Calculated properties

With r²SCAN+rVV10, we obtain for LaYTe6 (Amm2) a bulk layer spacing d of 13.09 Å and a closest atomic contact between neighboring layers of 4.32 Å. Calculations on V₂O₅ (No. 1) with r²SCAN+rVV10 yield a bulk layer spacing d of 4.01 Å and a closest atomic contact between neighboring layers of 2.77 Å. With r²SCAN+rVV10, we obtain for PtSr₃Ba (No. 107) a bulk layer spacing d of 6.32 Å and a closest atomic contact between neighboring layers of 4.29 Å. With r²SCAN+rVV10, we obtain for IrLaCa₂ (No. 38) a bulk layer spacing d of 8.02 Å and a closest atomic contact between neighboring layers of 3.96 Å.